First-principles data

baddeleyite-type HfO2, Ca(Hf)-Cu(i), in the q = +1 charge state | DFT-r2SCAN | net Bader charge of one oxygen atom located 2.8 Å from the center of the defect, for the higher-valued of 2 kinds of site there: -1.18 e | Bader charge of one Hf atom 3.1 Å from the defect center: 2.66 e | Bader charge of one O atom 3.2 Å from the defect center: -1.33 e | Bader charge of one O atom 3.3 Å from the defect center: -1.35 e | Bader charge of one Hf atom 3.4 Å from the defect center: 2.66 e | Bader charge of one O atom 3.6 Å from the defect center: -1.36 e
clean Ni(111) single-crystal surface, ordered monolayer of the amine C10H6F17N (R-NH2 → RNH2*, R = 1H,1H,2H,2H-perfluorodecyl), molecular coverage 2.75 nm⁻², 1 per periodic cell | optB88-vdW on rev-vdW-DF2 geometries (remark: not checked against measurements; uncertain by about 0.2 μB) | change in the ferromagnetic slab's spin magnetic moment on monolayer formation: -0.4 μB per molecule
Si2Cl6/Si-terminated Mo3Si(110) with an F precoverage of 14.8 nm⁻², surface cell area 1.35 nm² | r²SCAN+rVV10//rev-vdW-DF2 (remark: the same calculation in rev-vdW-DF2 missed its lab check on clean surfaces; the surface itself rearranges; the layer rearranges into a lower form than its reference; may include a further rebuilding of the surface; it binds differently on the clean surface) | change in adsorption energy relative to the clean surface (positive = weaker binding): 0.24 eV
amorphous phase of As2Se3, one NH3 molecule, most stable site in a single supercell, center 1.93 Å from the nearest unperturbed host atom, shortest guest–host distance d(N–As) = 2.05 Å, static | r²SCAN+rVV10 (remark: a learned potential made the glass; bonds of the glass change) | 7th largest harmonic wavenumber of the guest species with the host immobilized: 810 cm^-1 | 8th largest harmonic wavenumber of the guest species with the host immobilized: 790 cm^-1 | 9th largest harmonic wavenumber of the guest species with the host immobilized: 380 cm^-1 | 10th largest harmonic wavenumber of the guest species with the host immobilized: 260 cm^-1 | 11th largest harmonic wavenumber of the guest species with the host immobilized: 210 cm^-1 | 12th largest harmonic wavenumber of the guest species with the host immobilized: 150 cm^-1
4H-SiC in P63mc, Mg on Si's site next to interstitial F, 4H polytype, charge 0, spin 1/2, on the quasi-cubic site of Si, about Cs symmetry, nucleus: Mg with 1 F at 1.79 Å, 4 C at 2.02 to 2.29 Å and 3 Si at 2.56 to 2.64 Å, part of the defect, 2.19 Å from the atom with the most spin | DFT-HSE06 (remark: the isotropic part lacks core polarization) | magnesium-25 hyperfine interaction along the principal axis of weakest coupling: -4.11 MHz | intermediate-magnitude principal value of the ²⁵Mg hyperfine tensor: 4.54 MHz | ²⁵Mg principal hyperfine coupling constant of largest magnitude: 4.64 MHz
nitrogen vacancy with an added oxygen atom near the interface of Si3N4 deposited on the polar faces of GaN, a-Si3N4/GaN(0001) Ga-face, interface 1, 1.2 Å into the a-Si3N4 | HISS (remark: one site in one model; not checked against measurements) | O binding energy at fixed charge state q = +1 (free-atom reference, positive = bound): 9.07 eV | energy released on binding a free O atom when E_F lies at the top of the GaN valence band: 6.56 eV | binding energy with respect to free atomic oxygen for a mid-gap Fermi level in GaN (positive means favourable): 9.07 eV | energy released on binding a free O atom with the Fermi level at the bottom of the GaN conduction band: 7.47 eV
cubic MgO in Fm-3m, Li(Mg)-Sc(Mg), in the q = 0 charge state | DFT-r2SCAN | Bader charge of one Mg atom 4.3 Å from the defect center: 1.67 e
rhombohedral Bi2Se3, N(i) | r²SCAN+rVV10 (remark: the spin is unsure; a lower state may be missing) | unpaired electron count at charge +2: 1 | unpaired electron count at charge -1: 0.0 | N local moment for q = +2 (PAW sphere): 0.13 Bohr magnetons
amorphous In-Zn oxide (In:Zn = 1:2), Zn atom (neighbours O at 1.92, 1.94 and 1.97 Å; nearest metal Zn at 2.75 Å; 1.89 Å from the defect) at an O vacancy with one H 2.7 Å away (charge 0; as H on metal; the missing O was bonded to 1 In and 3 Zn; the metals nearest to the vacant site are Zn at 1.8 Å, Zn at 1.9 Å, Zn at 1.9 Å, In at 2.6 Å and In at 2.9 Å) | LAK on r²SCAN geometries (remark: not checked against measurements; a learned potential made the glass; it may ionize in a larger cell; the isotropic part lacks core polarization; this form is never the stable one in HSE06) | zinc-67 isotropic hyperfine constant: 110 MHz | ⁶⁷Zn HFC tensor principal value of least magnitude: 99.0 MHz | intermediate-magnitude ⁶⁷Zn A-tensor principal component: 101 MHz | largest-magnitude principal value of the ⁶⁷Zn hyperfine tensor: 130 MHz
uncoated wurtzite-phase ZnO (10-10), ordered monolayer of the phosphonic acid C6H6F9O3P (R-PO(OH)2 → RPO3H* + H*, R = 1H,1H,2H,2H-perfluorohexyl, H* on a surface anion), molecular coverage 2.98 nm⁻², 1 per periodic cell | r²SCAN+rVV10 on rev-vdW-DF2 geometries (remark: this kind of calculation missed its lab check; such changes were mostly too negative) | change in work function after coating, taken as the vacuum-level step with band bending neglected: 0.98 eV
initially bare hexagonal La2O3(0001), after replacing 5.8 O per nm² by 2 Cl each, reaction O(surface) + Cl2(g) → 2 Cl(surface) + 1/2 O2(g), 1.20 nm² cell | rev-vdW-DF2//r²SCAN+rVV10 (remark: not checked against measurements; a rebuilt layer, which a real surface needn't reach) | coverage-averaged reaction energy, 0 → this coverage: -1.92 eV
Ge vacancy near the Ge/Si(001) interface with the Ge pseudomorphic, Δz = 5.1 Å into Ge from interface 1, site with coordination 4 (all Ge) | DFT-HSE06 (remark: one site in one model; shallow levels aren't counted) | thermodynamically stable charge state with the Fermi level at the Ge valence band maximum: 0.00 e | charge state of lowest formation energy at the Ge conduction band minimum: -2 e
Si-terminated PtSi(011) slab with one Rh atom substituted for Si in its uppermost atomic plane, cell edges b₀ < a₀ < c₀, Rh sits off the site in the optimized structure | rev-vdW-DF2 (remark: this method missed its lab check on pure metals) | substitutional formation energy E_form (Rh supplied by solid rhodium, Si removed to solid silicon): 1.42 eV | segregation energy relative to the equivalent site 5.1 Å below the surface (negative if this site is favored): -0.22 eV
amorphous indium gallium zinc oxide with an atomic ratio of In:Ga:Zn = 2:3:1, O atom (bonded to 1 In, 1 Ga and 1 Zn at 1.81 to 2.13 Å), defect-free, melt-quenched sample 7 | HSE06 on r²SCAN geometries (remark: such values missed their lab check; a learned potential made the glass) | C_Q(¹⁷O): 5.65 MHz
wurtzite AlN alloyed with Li and P at 4.17% and 4.17% of the cation sites, respectively, zero external stress, single Al44Li2P2N48 SQS cell, lowest-lying free (unconstrained) switching path found, 48-f.u. cell | DFT (LDA) (remark: not checked against measurements) | polarization reversal barrier: 84.5 meV per formula unit
an As vacancy with added O near the interface of Al2O3 on Ga-terminated GaAs(001), 1.7 Å into the GaAs from interface 1, the upper cation-terminated (001) face of GaAs against Al2O3 | DFT-HSE06 (remark: one site in one model; this method missed its lab check) | energy of the +1/-1 transition level relative to the valence-band edge of GaAs: 1.00 eV
uncovered (110) face of molybdenum, C atom (bonded to H and 2 C, and to Mo of the surface; C-C 1.49 Å, C-surface Mo 2.09 Å; one of 2 alike) of intact adsorbed Mo(C6H6)2, θ = 0.89 nm⁻² | PBEsol ΔSCF on r²SCAN+rVV10 geometries (remark: its lab check passed, but had no case like this; partly dissociated, with a bond stretched by over 18%) | BE(C 1s) relative to the Fermi edge with single-line experimental calibration: 283.96 eV
TiSi2 in Fddd, free-standing 1.24 nm thick (010) film, with a the shortest axis and c the longest, 18 atomic layers, both faces Si-terminated and cut 0.72 Å above the next Ti layer, with 4.9 O atoms/nm² adsorbed in an ordered layer on the top face, 300 K, current along [10-1] | DFT-r2SCAN (remark: not checked against measurements) | Sharvin conductance per unit width: 6.65 G₀/nm | ballistic Landauer conductance per cross-sectional area G/A: 0.417 ×10¹⁵ S/m² | ballistic conductance per unit area normalised by its bulk value: 0.716 | conductivity relative to bulk at the same constant relaxation time: 0.501 | ballistic conductance relative to the clean film along the same crystal direction: 0.904
amorphous SiO2 with 4.1 OH groups/nm², C atom (in C6H18N3Sn; bonded to 3 H and N; one of 6 alike) of the adsorbed product of the step O-H* + Sn(NMe2)4 → O-Sn(NMe2)3* + HNMe2, θ = 0.69 nm⁻² | r²SCAN on r²SCAN+rVV10 geometries (remark: one small patch, and a learned potential made the glass; the surface is metastable, as it has a lower form; the product may have lower forms) | C Bader charge (ground state): 0.37 e | final-state partial charge on C from Bader analysis, including the charge of the core hole: -0.76 e | ΔN_Bader of the adsorbate (core-hole state minus ground state, overestimates charge transfer): 0.07 | range (max − min) of C 1s shifts over like atoms in the initial-state approximation: 0.38 eV
wurtzite GaN alloyed with Be and Hf at 8.33% and 8.33% of the cation sites, respectively, relaxed lattice parameters and positions (zero stress), one Ga40Be4Hf4N48 SQS, no configurational averaging | DFT-PBEsol (remark: not checked against measurements) | lattice parameter a: 3.189 Å | lattice constant c: 5.155 Å
aqueous Sn(OH)F2-OSn(OH)3 + H3PO4 reaction (Sn–O cleavage, SnO2 cluster model), explicit solvation by 3 further H2O, 1 mol dm⁻³ etchant, mechanism in which the metal first coordinates the new ligand | r²SCAN-D4/SMD//B3LYP-D4 (remark: this method missed its lab check; no saddle was found, so a constrained structure stands in for it; includes the metal's uptake of water; the metal may hold too few waters; forms with a further bridge, which can be much lower, were left out) | Gibbs energy of the Sn–O cleavage transition state (TS2) at 25 °C measured from the reactants at infinite separation: -118.2 kJ mol⁻¹
non-crystalline Ga-Zn oxide of metal composition Ga:Zn = 1:2, O atom (bonded to 2 Ga and 1 Zn; 3.38 Å from the defect) at an O vacancy holding two H (charge +2; as one H on metal and a hydroxyl; the missing O was bonded to 1 Ga and 3 Zn; nearest metals Zn at 1.7 Å, Zn at 2.0 Å, Zn at 2.9 Å, Ga at 3.0 Å and Zn at 3.1 Å) | LAK on r²SCAN geometries (remark: such values missed their lab check; a learned potential made the glass; includes a lasting rearrangement of the glass; the sign means little, as η is near 1) | C_Q(¹⁷O): 4.36 MHz
reaction Al(CH3)2Cl* → Al(CH3)Cl* + CH3* on Al-terminated RuAl(100) precovered with 2.5 acac per nm², 1.61 nm² cell, acac: acetylacetonate | RPBE//rev-vdW-DF2 (remark: the saddle has no imaginary mode on a rigid slab; any barrier to entering the layer is left out) | transition-state energy relative to the gas-phase reactant: 1.03 eV
decomposition of adsorbed SiH2F to adsorbed SiHF and adsorbed H on silicon-terminated HfSi(210) (indexed with b < c < a) | r²SCAN+rVV10//rev-vdW-DF2 (remark: the same calculation in rev-vdW-DF2 missed its lab check) | intrinsic activation energy of the surface step, from the adsorbed reactant: 0.32 eV
cubic GaAs, Sn(Ga)-V(Ga), global-minimum configuration found for each charge state | DFT-HSE06 | lowest eigenvalue of the elastic dipole tensor in charge state -1, with the Fermi level at the VBM (positive for lattice expansion): -5.7 eV | elastic dipole P_mid (intermediate eigenvalue, positive for outward expansion of the crystal), charge -1, E_F = VBM: -0.6 eV | P_1 in the -1 charge state for E_F = E_v (elastic dipole principal values ordered P_1 ≥ P_2 ≥ P_3, positive for dilatation of the crystal): 0.3 eV
SiH3Cl* on Ni/Si-terminated NiSi(111) precovered with 6.9 Cl*/nm², surface cell area 1.16 nm² | optB88-vdW//rev-vdW-DF2 (remark: the same calculation in rev-vdW-DF2 missed its lab check on clean surfaces) | adsorbate binding energy (negative = attractive): -0.43 eV | change in adsorption energy relative to the clean surface (positive = weaker binding): -0.02 eV
β-Si3N4(0001) functionalized with 6.0 NH2 and 6.0 NH per square nanometer, reaction N-H* + N-B(NH2)2* → (N)2B(NH2)* + NH3 (condensation; following N-H* + BCl3 → N-BCl2* + HCl and then N-BCl2* + NH3 → N-BCl(NH2)* + HCl and then N-BCl(NH2)* + NH3 → N-B(NH2)2* + HCl; the grafted B is bonded to one NH of the surface), 1.50 nm² supercell | r²SCAN+rVV10 | Δμ_z per cell (z outward, surface after the step minus surface before, any gaseous product removed): -0.04 e Å
sinoite (Si2N2O), Mn(Si), charge +1, spin 1, about C1 symmetry, nucleus: Mn with 1 O at 1.68 Å and 3 N at 1.75 to 1.76 Å, part of the defect and with the most spin | DD-PBE0 on HSE06 geometries | site spin magnetisation (Voronoi-cell integration): 2.010 electrons
monoclinic (P21/c) Hf0.25Zr0.75O2 with Gd on 6.25% of the cation sites and compensating vacancies on 1.56% of the O sites, stress-free, one quasi-random Zr23Hf7Gd2O63 cell | DFT (LDA) (remark: not checked against measurements) | shortest lattice parameter of the pseudocubic cell: 5.118 Å | intermediate-length cell edge in the pseudocubic setting: 5.178 Å | largest of the three pseudocubic cell lengths: 5.269 Å
baddeleyite (ZrO2), Ta(Zr), charge 0, spin 1/2, about C1 symmetry, nucleus: Zr with 7 O at 2.06 to 2.27 Å, 3.47 Å from the atom with the most spin | DFT-HSE06 (remark: not checked against measurements) | ⁹¹Zr nuclear quadrupole coupling constant (NQCC): -23.7 MHz | nuclear quadrupole coupling asymmetry η: 0.25
amorphous-phase HfOF2, reaction Hf* + 4 F* + 3 Ga(NMe2)3(g) → Hf vacancy + HfF(NMe2)3(g) + 3 GaF(NMe2)2(g) at a top Hf atom (originally bonded to 6 F), 1.39 nm² surface cell | r²SCAN+rVV10 (remark: this method missed its lab check on which materials etch; one site of one small amorphous model) | ΔE_overall per atom removed: 4.19 eV
SiO2 on biaxially strained Si0.75Ge0.25(001) (in-plane lattice constant of Si), Si dangling bond (backed by two Si and one Ge, a centre of the Pb family) with B in place of the Si near the interface, within Si0.75Ge0.25, 0.9 Å from interface no. 1 | DFT-r2SCAN (remark: one site in one model; not checked against measurements) | passivation reaction energy (negative if exothermic) exchanging atoms with α-rhombohedral B and Si (Fermi level at mid-gap of Si0.75Ge0.25): 0.03 eV